Task: estimate the PBEsol result for niobium monoxide (NbO) [Pm-3m].
Answer: lattice parameter a 4.188 Å, density 7.384 g cm⁻³, nearest-neighbor distance averaged over all atoms 2.094 Å, minimum distance from O to its nearest neighbors 2.094 Å and maximum first-shell bond length around oxygen 2.094 Å
Experiment gives it a = 4.21 Å (NbO type, 300 K) and a density of 7.3 g/cm³ (X-ray).

Task: estimate the r2SCAN result for ZnMgO2 [I-42d].
Answer: lattice parameter a 4.543 Å, c-axis lattice parameter 9.163 Å, density 4.274 g cm⁻³ and nearest-neighbor distance averaged over all atoms 1.967 Å